Simulation summary

* Cu4Au2Pt in I4/mmm, tetragonal: DFT-PBEsol density of states within about 0.2 eV of the Fermi energy 0.328 states/eV per atom, polycrystalline shear modulus in the Voigt-Reuss-Hill approximation 55.59 GPa, isotropic Young's modulus in the Voigt–Reuss–Hill (VRH) scheme 149.8 GPa, elastic stiffness coefficient c11 237.0 GPa, elastic stiffness coefficient c12 106.0 GPa, elastic stiffness coefficient c13 147.3 GPa